r²SCAN gives Hf2Ti3Co2Pd13 (P4/mmm) (remark: the magnetic order is undecided) a magnetic moment of 0.0 μB/atom. r²SCAN predicts that MgIn2SiN4 (I-4) has a magnetic moment of 0.0 μB/atom. r²SCAN gives trigonal InGe2 (P-3, #147) a magnetic moment of 0.0 μB/atom. r2SCAN+rVV10 predicts that Cs9TaAs8I6 (P4) has a magnetic moment of 0.0 μB/atom.